Simulation summary

Q: What does DFT (r2SCAN) give for interstitial H in TaSi2 (P6222) (most stable site, H next to 2 Si and 2 Ta)?
A: The ħω_min of the three H normal modes (frozen host) is 88 meV, the second-lowest of the three local vibrational mode energies of H (host atoms fixed) is 137 meV and the highest vibrational mode energy ħω of H (host atoms fixed) is 179 meV.